First-principles data

Crystal & Space group & Case & experiment & Method & Remark & Result \\
\hline
monoclinic BaHfGe$_2$Cl & Cc & uniaxially strained by +1.2% along [100] & - & DFT (r2SCAN) & - & lattice constant a 16.61 Å; lattice constant b 5.378 Å; lattice constant c 6.129 Å; density 6.174 g/cm³; mean distance to the nearest neighbour 2.709 Å; shortest distance from Cl to its first shell of neighbours 2.638 Å \\
hexagonal Ni$_3$Au$_3$Sn$_2$ & P-6m2 & - & - & DFT (PBEsol) & - & lattice constant a 5.852 Å; lattice constant c 4.252 Å; density 13.22 g/cm³; mean distance to the nearest neighbour 2.688 Å \\
monoclinic Ta$_3$NbO$_{10}$ & Pm & under biaxial strain of +3.6% in the (001) plane & - & DFT (LDA) & - & lattice constant a 5.824 Å; lattice constant b 3.648 Å; lattice constant c 11.83 Å; density 5.258 g/cm³; mean distance to the nearest neighbour 1.849 Å; shortest distance from Ta to its first shell of neighbours 1.801 Å \\
tetragonal Bi$_2$FeAlO$_6$ & P4/mmm & at a pressure of 3 GPa & - & DFT (PBEsol) & - & lattice constant a 3.741 Å; lattice constant c 7.550 Å; density 9.380 g/cm³; mean distance to the nearest neighbour 2.026 Å; shortest distance from O to its first shell of neighbours 1.870 Å; longest distance from O to its first shell of neighbours 1.899 Å \\
1T-SnSe$_2$ & P-3m1 & - & a = 3.81, c = 6.14 Å (single crystal), density = 6.01 g/cm³ (trigonal) & PBE+D3(BJ) & - & lattice constant a 3.841 Å; lattice constant c 6.002 Å; density 5.990 g/cm³; mean distance to the nearest neighbour 2.732 Å \\
VTaGe4 & Pmc21 & - & - & DFT (r2SCAN) & - & lattice constant a 3.452 Å; lattice constant b 8.730 Å; lattice constant c 6.381 Å; density 9.023 g/cm³; mean distance to the nearest neighbour 2.590 Å; shortest distance from Ta to its first shell of neighbours 2.675 Å \\
trigonal TiSi$_2$C$_3$ & P3m1 & at a pressure of 10 GPa & - & DFT (PBEsol) & - & lattice constant a 2.760 Å; lattice constant c 9.236 Å; density 3.818 g/cm³; mean distance to the nearest neighbour 1.818 Å; shortest distance from C to its first shell of neighbours 1.534 Å; longest distance from C to its first shell of neighbours 1.662 Å \\
Ru2GeSi & Pmn21 & -1% biaxial strain in the (001) plane & - & DFT (PBEsol) & - & lattice constant a 2.945 Å; lattice constant b 5.802 Å; lattice constant c 6.425 Å; density 9.162 g/cm³; mean distance to the nearest neighbour 2.443 Å; shortest distance from Ru to its first shell of neighbours 2.424 Å \\
monoclinic MnFe$_3$Ni$_4$ & P2/m & under biaxial strain of -0.75% in the (001) plane & - & DFT (PBEsol) & - & lattice constant a 4.285 Å; lattice constant b 2.443 Å; lattice constant c 8.223 Å; density 8.930 g/cm³; mean distance to the nearest neighbour 2.443 Å; shortest distance from Mn to its first shell of neighbours 2.443 Å \\
monoclinic ZrTiSe$_4$ & P2/m & under biaxial strain of +2.4% in the (100) plane & - & r2SCAN+D3(BJ) & - & lattice constant a 6.005 Å; lattice constant b 3.759 Å; lattice constant c 6.513 Å; density 5.139 g/cm³; mean distance to the nearest neighbour 2.608 Å; shortest distance from Zr to its first shell of neighbours 2.687 Å \\
tetragonal Li$_2$BiF$_5$ & I4/m & - & - & DFT (LDA) & doubtful: the cell may not be fully relaxed & lattice constant a 7.180 Å; lattice constant c 4.634 Å; density 4.419 g/cm³ \\
Mg2Sm6Fe3Al & P63cm & - & - & DFT (PBE) & - & lattice constant a 8.294 Å; lattice constant c 9.499 Å \\
CsMgCrF6 & Imma & - & - & PBE+U & - & lattice constant a 7.361 Å; lattice constant b 7.413 Å; lattice constant c 10.50 Å \\
monoclinic SnGe$_7$ & Cm & at a pressure of 2 GPa & - & DFT (PBE) & - & lattice constant a 13.63 Å; lattice constant b 4.108 Å; lattice constant c 7.131 Å; density 5.297 g/cm³; mean distance to the nearest neighbour 2.486 Å; shortest distance from Sn to its first shell of neighbours 2.597 Å \\
Na3LiS4 & P-3m1 & - & - & DFT (LDA) & - & lattice constant a 4.294 Å; lattice constant c 9.605 Å; density 2.211 g/cm³; mean distance to the nearest neighbour 2.463 Å; shortest distance from Na to its first shell of neighbours 2.704 Å; longest distance from Na to its first shell of neighbours 2.853 Å \\
orthorhombic In$_3$GaP$_4$ & Pmmm & at a pressure of 3 GPa & - & DFT (PBEsol) & - & lattice constant a 3.745 Å; lattice constant b 3.768 Å; lattice constant c 10.76 Å; density 5.886 g/cm³; mean distance to the nearest neighbour 2.676 Å \\
GeSi2C2 & R3m & at 1 GPa & - & rev-vdW-DF2 & - & lattice constant a 2.887 Å; lattice constant c 52.30 Å; density 4.032 g/cm³; mean distance to the nearest neighbour 1.956 Å; shortest distance from Si to its first shell of neighbours 1.832 Å; longest distance from Si to its first shell of neighbours 2.887 Å \\
Fe3BP & Cmcm & - & - & DFT (PBE) & - & lattice constant a 3.337 Å; lattice constant b 8.743 Å; lattice constant c 6.891 Å \\
Cs2SnGeI6 & P4/m & -2% uniaxial strain along [001] & - & DFT (PBE) & - & lattice constant a 8.644 Å; lattice constant c 6.121 Å; density 4.424 g/cm³; mean distance to the nearest neighbour 3.230 Å; shortest distance from Ge to its first shell of neighbours 3.006 Å; longest distance from Ge to its first shell of neighbours 3.061 Å \\
KRbFBr & Pmmm & - & - & DFT (PBEsol) & - & lattice constant a 3.796 Å; lattice constant b 4.930 Å; lattice constant c 5.674 Å; density 3.495 g/cm³; mean distance to the nearest neighbour 3.111 Å; shortest distance from K to its first shell of neighbours 3.111 Å \\
Bi₂TiAlO₆ (bismuth titanium aluminum oxide) & I4/m & at 12 GPa & - & DFT (LDA) & - & lattice constant a 5.232 Å; lattice constant c 7.705 Å; density 9.273 g/cm³; mean distance to the nearest neighbour 1.981 Å; shortest distance from Ti to its first shell of neighbours 1.927 Å; longest distance from Ti to its first shell of neighbours 1.963 Å \\
KBa2V3O10 & P4/mmm & - & - & PBE+U & - & lattice constant a 3.776 Å; lattice constant c 15.75 Å \\
Sc3YB2N6 & Cm & -2% biaxial strain in the (100) plane & - & DFT (PBEsol) & - & lattice constant a 12.30 Å; lattice constant b 3.562 Å; lattice constant c 7.871 Å; density 3.239 g/cm³; mean distance to the nearest neighbour 1.679 Å; shortest distance from B to its first shell of neighbours 1.323 Å \\
tetragonal Sr$_2$AlTaO$_6$ & P4/mmm & - & - & DFT (r2SCAN) & - & lattice constant a 3.932 Å; lattice constant c 7.813 Å; density 6.588 g/cm³; mean distance to the nearest neighbour 2.084 Å \\